Computed values

DFT (PBEsol) predicts that a (100)-oriented surface of ordered Ga₀.₂Al₀.₈As (I4̄, no. 82) (thickness t = 4.5 Å) has a surface energy of 1.30 J/m².
DFT-LDA gives a (112̄0)-oriented surface of Zn₅SSe₂Te₂ (R3m, no. 160) (thickness t = 4.1 Å) (remark: doubtful: it includes the strain energy of another functional's geometry) a surface energy of 0.35 J/m².
DFT (PBE) predicts that a (010)-oriented surface of Au-Al compound AuAl (P2₁/m, no. 11) (thickness t = 3.5 Å) has a surface energy of 0.87 J/m².
r²SCAN+rVV10 gives a (001)-oriented surface of Ni-Cu compound Ni₂Cu₃ (C2/m, no. 12) (thickness t = 4.0 Å) (remark: doubtful: it includes the strain energy of another functional's geometry) a surface energy of 2.81 J/m².